Calculated properties

Y2AuZn in P4/mmm was studied in r²SCAN, where its R(450 nm) equals 43 %, its R(550 nm) equals 43 %, its R(633 nm) equals 48 % and its R(650 nm) equals 49 %.
orthorhombic Cs2MnSiS4 in Fddd was studied in r2SCAN+rVV10, where its formation energy relative to the convex hull equals 13 meV/atom, its cohesion energy equals 4.05 eV/atom and its density equals 3.30 g/cm3.
trigonal Ti3SBr7 in P3m1 was studied in r2SCAN+U+rVV10, where its effective density of states in the valence band at 300 K equals 3e+20 cm^-3, its separation of the two highest valence bands in the VBM spin channel equals 0.02 eV and its splitting between the highest spin-up and highest spin-down valence states equals 1.12 eV.
Within r²SCAN, rhombohedral CoPt3 in R-3m is found to have an Im ε_inter at ħω = 3 eV of 14 and an Im ε_inter at ħω = 5 eV of 5.2.
Within r²SCAN, TiCoNi2 in P4/mmm is found to have a CIE 1976 lightness of 86, a CIELAB a* of 0.00, a color parameter b* of 3 and a CIE 1976 a,b chroma of 3.
Within r²SCAN, monoclinic Ca3Ni4Zn2 in C2/m is found to have a R(450 nm) of 53 %, a R(550 nm) of 55 %, a R(633 nm) of 57 % and a R(650 nm) of 57 %.
monoclinic Rb2Ni2TeO6 in C2/m was studied in r2SCAN+U, where its conduction-band effective mass at 8° from the c axis equals 0.56 mₑ and its effective electron mass m*e (⊥ to that direction) equals 0.45 mₑ.
Within r²SCAN, cubic HfPtCuAl in F-43m is found to have a DOS at EF with SOC of 0.32 per eV per atom and an E_coh with spin-orbit coupling of 5.45 eV/atom.